DFT results

At the r2SCAN meta-GGA level, ilmenite-type zinc metagermanate (R-3) shows a ρ_calc of 6.26 g/cc, an energy relative to competing phases of 16 meV/atom and a cohesion energy of 4.53 eV atom⁻¹.

According to r2SCAN meta-GGA, B2W3 (P4/mbm) has a ρ_calc of 16.58 g/cc, an energy relative to competing phases of 34 meV/atom, a cohesion energy of 7.53 eV atom⁻¹ and a total density of states (TDOS) at E_F of 0.40 per eV per atom.